Y5Rh2Au [Fmmm] by r2SCAN+SOC → average DOS within approximately ±0.4 eV of the Fermi level 0.811 states/eV per atom
Sc4GeTe3 [Cmmm, no. 65] by HSE06 → average DOS within approximately ±0.4 eV of the Fermi level 0.384 states/eV per atom
UPtAl [P-62m, no. 189], neutral vacancy on the Pt sublattice (VPt) (next to 6 Al and 3 U), 27-atom simulation cell by HSE06 → average DOS within approximately ±0.4 eV of the Fermi level 0.470 states/eV per atom, spin polarization near the Fermi level 9.11 %, net magnetic moment of the simulation cell (spin only) 21.3 Bohr magnetons, maximum atom-resolved spin moment 2.078 Bohr magnetons
CuAl2O4 (copper aluminate) [I41/amd, no. 141], Be-for-Al substitution (BeAl), 1 in every 8 substituted by v2-sregTM → average DOS within approximately ±0.4 eV of the Fermi level 0.394 states/eV per atom, spin polarization near the Fermi level -87.45 %, net magnetic moment of the simulation cell (spin only) 4.991 Bohr magnetons, maximum atom-resolved spin moment 0.749 Bohr magnetons
Zr3N [P-31c, no. 163] by r2SCAN → average DOS within approximately ±0.4 eV of the Fermi level 0.752 states/eV per atom
Hf3TaRu2 [P4/mmm, no. 123] by HSE06 → average DOS within approximately ±0.4 eV of the Fermi level 0.494 states/eV per atom
Ba2Ag4Zn3Ga [P-4m2], neutral Ag vacancy (site 2 of 3), 30-atom cell by r2SCAN → average DOS within approximately ±0.4 eV of the Fermi level 0.512 states/eV per atom
CoGaSn [F-43m, no. 216] by r2SCAN → average DOS within approximately ±0.4 eV of the Fermi level 0.679 states/eV per atom
Sr5Pd2Ag [Fmmm, no. 69], neutral vacancy on the Sr sublattice (VSr) (3-fold site), 32-atom simulation cell by optB88-vdW → average DOS within approximately ±0.4 eV of the Fermi level 0.611 states/eV per atom
MoAl [Fd-3m, no. 227], Zn-for-Al substitution (ZnAl), 1 in every 16 substituted by HSEsol → average DOS within approximately ±0.4 eV of the Fermi level 0.301 states/eV per atom
Ti3IrCo2 [P-3m1, no. 164] by BEEF-vdW → average DOS within approximately ±0.4 eV of the Fermi level 0.907 states/eV per atom, spin polarization near the Fermi level 22.20 %, maximum atom-resolved spin moment 1.237 Bohr magnetons
Sr3LaPt8 [Cm], neutral Pt vacancy (site 1 of 4), 36-atom cell by HSE06 → average DOS within approximately ±0.4 eV of the Fermi level 0.482 states/eV per atom
MnCu2Al Heusler alloy, Si-for-Al substitution (SiAl), Si doping level: 25% by LDA (remark: doubtful: the k-mesh, or the interpolation on it, may be too coarse) → average DOS within approximately ±0.4 eV of the Fermi level 0.428 states/eV per atom, spin polarization near the Fermi level -25.73 %
Nb3Te [Pm-3n, no. 223] by LAK → average DOS within approximately ±0.4 eV of the Fermi level 0.498 states/eV per atom
NbWV2S8 [P3m1] by r2SCAN → average DOS within approximately ±0.4 eV of the Fermi level 0.253 states/eV per atom, spin polarization near the Fermi level -40.65 %, maximum atom-resolved spin moment 0.972 Bohr magnetons
W5Mo5Ge6 [P1, no. 1], neutral antisite W on the Mo sublattice (WMo) (6-fold site), 32-atom simulation cell by HSE06 → average DOS within approximately ±0.4 eV of the Fermi level 0.483 states/eV per atom
BaRh6Ge4 [P-6m2, no. 187], neutral vacancy on the Rh sublattice (VRh) (5-fold site), 33-atom simulation cell by LDA → average DOS within approximately ±0.4 eV of the Fermi level 0.426 states/eV per atom
Ta3NbC2N2 [P3m1, no. 156] by mBEEF → average DOS within approximately ±0.4 eV of the Fermi level 0.559 states/eV per atom
CaNb6Sn6 [P6/mmm, no. 191], Pb-for-Sn substitution (PbSn) (site 2 of 3), 1 in every 18 substituted by HSEsol → average DOS within approximately ±0.4 eV of the Fermi level 0.348 states/eV per atom
Ti2Ag [I4/mmm, no. 139], Ru-for-Ag substitution (RuAg), 1 in every 9 substituted by r2SCAN+SOC → average DOS within approximately ±0.4 eV of the Fermi level 0.611 states/eV per atom
Mg2LaNi9 [R-3m], neutral Ni vacancy (site 1 of 3), 36-atom cell by HSE06 → average DOS within approximately ±0.4 eV of the Fermi level 0.277 states/eV per atom, spin polarization near the Fermi level -5.00 %, net magnetic moment of the simulation cell (spin only) 10.88 Bohr magnetons, maximum atom-resolved spin moment 0.769 Bohr magnetons
Nb2WAlC2 [P63mc] by OFR2 → average DOS within approximately ±0.4 eV of the Fermi level 0.403 states/eV per atom
Ti4WCo3 [P4/mmm, no. 123] by r2SCAN → average DOS within approximately ±0.4 eV of the Fermi level 0.959 states/eV per atom
ZrTiCo2Ni12 [I4/mmm, no. 139] by BEEF-vdW → average DOS within approximately ±0.4 eV of the Fermi level 1.090 states/eV per atom, spin polarization near the Fermi level -57.67 %, maximum atom-resolved spin moment 1.870 Bohr magnetons